Q: What does DFT-r2SCAN give for O6 Ti2 V1 (space group C222, orthorhombic)?
A: The density of states N(E) averaged over approximately EF ± 0.4 eV is 0.206 states/eV per atom, the spin polarization near EF is 95.56 % and the largest local magnetic moment (spin contribution) is 0.701 Bohr magnetons.